Formula	System	Method	Remark	Total electron impact ionisation cross-section at 50 eV [Å²]	Total electron impact ionisation cross-section at 70 eV [Å²]	Total electron impact ionisation cross-section at 100 eV [Å²]	Total electron impact ionisation cross-section at 200 eV [Å²]	Total electron impact ionisation cross-section at 500 eV [Å²]	Total electron impact ionisation cross-section at 1000 eV [Å²]
gaseous Mn(EtCp)2	name: bis(ethylcyclopentadienyl)manganese	binary-encounter-Bethe (BEB) theory on Hartree-Fock orbitals with an ωB97M-V threshold	not checked against measurements; its ionization threshold is unsure; Hartree-Fock's electronic state may differ from DFT's; a ground state's spin is unsure	33.4	35.5	34.8	27.9	16.5	10.1
gaseous Sn(NMe2)4	name: tetrakis(dimethylamido)tin (TDMASn)	binary-encounter-Bethe (BEB) theory on Hartree-Fock orbitals with an ωB97M-V threshold	not checked against measurements	32.6	34.6	33.8	26.8	15.7	9.51
gaseous HfH(NMe2)2	name: bis(dimethylamido)hydridohafnium	binary-encounter-Bethe (BEB) theory on Hartree-Fock orbitals with an ωB97M-V threshold	not checked against measurements; Hartree-Fock's electronic state may differ from DFT's	19.8	20.8	20.1	15.9	9.27	5.61
gaseous B(NH2)2	name: diamidoboron	binary-encounter-Bethe (BEB) theory on Hartree-Fock orbitals with an ωB97M-V threshold	not checked against measurements	6.70	7.10	6.93	5.53	3.26	1.98
gaseous Ti(OH)	name: hydroxotitanium	binary-encounter-Bethe (BEB) theory on Hartree-Fock orbitals with an ωB97M-V threshold	not checked against measurements; Hartree-Fock's electronic state may differ from DFT's; a ground state's spin is unsure	6.14	6.28	6.07	4.91	2.98	1.84
gaseous RhCp(CO)(SMe2)	name: carbonyl(cyclopentadienyl)(dimethyl sulfide)rhodium	binary-encounter-Bethe (BEB) theory on Hartree-Fock orbitals with an ωB97M-V threshold	not checked against measurements; Hartree-Fock's electronic state may differ from DFT's	26.5	28.2	27.7	22.3	13.2	8.05
gaseous Ni(NH3)	name: amminenickel	binary-encounter-Bethe (BEB) theory on Hartree-Fock orbitals with an ωB97M-V threshold	not checked against measurements; its ionization threshold is unsure; Hartree-Fock's electronic state may differ from DFT's; a ground state's spin is unsure; spin-contaminated	7.20	7.40	7.23	6.13	4.02	2.59
gaseous ZrCl2(NEt2)	name: dichloro(diethylamido)zirconium	binary-encounter-Bethe (BEB) theory on Hartree-Fock orbitals with an ωB97M-V threshold	not checked against measurements; Hartree-Fock's electronic state may differ from DFT's	21.5	22.8	22.1	17.5	10.2	6.17
gaseous ScMe2	name: dimethylscandium	binary-encounter-Bethe (BEB) theory on Hartree-Fock orbitals with an ωB97M-V threshold	not checked against measurements; Hartree-Fock's electronic state may differ from DFT's	10.7	10.9	10.4	7.97	4.58	2.76
gaseous AlMe(O2CH)	name: (formato)(methyl)aluminium	binary-encounter-Bethe (BEB) theory on Hartree-Fock orbitals with an ωB97M-V threshold	not checked against measurements	9.45	10.1	9.89	7.99	4.77	2.92
gaseous Rh(acac)(CO)	name: (acetylacetonato)(carbonyl)rhodium	binary-encounter-Bethe (BEB) theory on Hartree-Fock orbitals with an ωB97M-V threshold	not checked against measurements; Hartree-Fock's electronic state may differ from DFT's	19.9	21.7	21.8	18.1	11.1	6.83
gaseous SiH(SiH3)2	name: hydridobis(silyl)silicon	binary-encounter-Bethe (BEB) theory on Hartree-Fock orbitals with an ωB97M-V threshold	not checked against measurements	12.8	12.7	11.7	8.49	4.65	2.74
gaseous Sc(OMe)2	name: dimethoxoscandium	binary-encounter-Bethe (BEB) theory on Hartree-Fock orbitals with an ωB97M-V threshold	not checked against measurements; Hartree-Fock's electronic state may differ from DFT's	11.9	12.7	12.4	10.1	6.07	3.71
gaseous RuCp(allyl)	name: (allyl)(cyclopentadienyl)ruthenium	binary-encounter-Bethe (BEB) theory on Hartree-Fock orbitals with an ωB97M-V threshold	not checked against measurements; Hartree-Fock's electronic state may differ from DFT's	23.0	24.2	23.6	18.8	11.1	6.71
gaseous Si(OH)2(OEt)	name: ethoxodihydroxosilicon	binary-encounter-Bethe (BEB) theory on Hartree-Fock orbitals with an ωB97M-V threshold	not checked against measurements	11.4	12.5	12.6	10.5	6.35	3.90
gaseous TaF(NH2)	name: amidofluorotantalum	binary-encounter-Bethe (BEB) theory on Hartree-Fock orbitals with an ωB97M-V threshold	not checked against measurements; Hartree-Fock's electronic state may differ from DFT's; a ground state's spin is unsure	8.10	8.52	8.34	6.78	4.10	2.52
gaseous HfH(NMe2)	name: (dimethylamido)hydridohafnium	binary-encounter-Bethe (BEB) theory on Hartree-Fock orbitals with an ωB97M-V threshold	not checked against measurements; Hartree-Fock's electronic state may differ from DFT's; the spin-orbit correction may lower a closed shell slightly too much	13.5	13.8	13.0	10.1	5.80	3.49
gaseous Ti(OtBu)2	name: bis(tert-butoxo)titanium	binary-encounter-Bethe (BEB) theory on Hartree-Fock orbitals with an ωB97M-V threshold	not checked against measurements; Hartree-Fock's electronic state may differ from DFT's	25.3	27.3	27.0	21.9	13.1	7.97
gaseous Ge(hmds)	name: (bis(trimethylsilyl)amido)germanium	binary-encounter-Bethe (BEB) theory on Hartree-Fock orbitals with an ωB97M-V threshold	not checked against measurements	28.0	29.1	27.8	21.5	12.3	7.38
gaseous MoO2(Me-amd)	name: (N,N'-dimethylacetamidinato)dioxomolybdenum	binary-encounter-Bethe (BEB) theory on Hartree-Fock orbitals with an ωB97M-V threshold	not checked against measurements; Hartree-Fock's electronic state may differ from DFT's	17.8	19.5	19.6	16.2	9.87	6.07
gaseous NbMe2	name: dimethylniobium	binary-encounter-Bethe (BEB) theory on Hartree-Fock orbitals with an ωB97M-V threshold	not checked against measurements; Hartree-Fock's electronic state may differ from DFT's	12.0	12.3	11.7	9.00	5.19	3.12
gaseous Zn(MeCp)2	name: bis(methylcyclopentadienyl)zinc	binary-encounter-Bethe (BEB) theory on Hartree-Fock orbitals with an ωB97M-V threshold	not checked against measurements	28.0	29.6	28.9	23.2	13.9	8.52
gaseous AlMe(NCO)	name: (isocyanato)(methyl)aluminium	binary-encounter-Bethe (BEB) theory on Hartree-Fock orbitals with an ωB97M-V threshold	not checked against measurements	9.42	9.99	9.75	7.80	4.62	2.81
gaseous Mn(O2CH)	name: (formato)manganese	binary-encounter-Bethe (BEB) theory on Hartree-Fock orbitals with an ωB97M-V threshold	not checked against measurements; Hartree-Fock's electronic state may differ from DFT's	6.92	7.54	7.64	6.60	4.22	2.66